Within HSE06, the strontium aluminum sulfide SrAl₂S₄ (space group Cccm) is found to have a calculated band gap of 4.99 eV. Sr₃GeO₅ (space group P6₃mc) was studied in r2SCAN, where its calculated band gap equals 2.64 eV. Within HSE06+D3, the scandium aluminum arsenide ScAlAs₂ (space group P3m1) is found to have a calculated band gap of 0.91 eV. Within r2SCAN, NaSrTbCl6 (space group P3) (remark: 4f levels left out) is found to have a calculated band gap of 5.30 eV.